1. VMoC (#156): hybrid DFT (HSE06) stiffness matrix element C33 514.0 GPa, stiffness matrix element C44 131.6 GPa, Poisson's ratio (Voigt–Reuss–Hill average) 0.251